We ran AFQMC on cohesion (against r2SCAN) on SnGeS4 (I-4) and found that its AFQMC correction to the cohesive energy is 0.10 eV atom⁻¹.
We ran AFQMC on cohesion (against r2SCAN) on β-magnesium pyrophosphate and found that its AFQMC correction to the cohesive energy is -0.03 eV atom⁻¹.
When wurtzite gallium arsenide is calculated with AFQMC on cohesion (against r2SCAN+rVV10), the AFQMC correction to the cohesive energy is -0.09 eV atom⁻¹.
We ran AFQMC on cohesion (against r2SCAN) on InAl2N3 (Cmc21) and found that its AFQMC correction to the cohesive energy is 0.08 eV atom⁻¹.
We ran AFQMC on cohesion (against r2SCAN) on BaP₃ (C2/m) and found that its AFQMC correction to the cohesive energy is 0.02 eV atom⁻¹.
When silicon monotelluride (SiTe) (Cmc2₁) is calculated with AFQMC on cohesion (against r2SCAN+rVV10), the AFQMC correction to the cohesive energy is -0.06 eV atom⁻¹.
We ran AFQMC on cohesion (against r2SCAN+rVV10) on chalcopyrite silver aluminum telluride and found that its AFQMC correction to the cohesive energy is -0.12 eV atom⁻¹.
We ran AFQMC on cohesion (against r2SCAN) on LiSiB (F-43m) and found that its AFQMC correction to the cohesive energy is -0.03 eV atom⁻¹.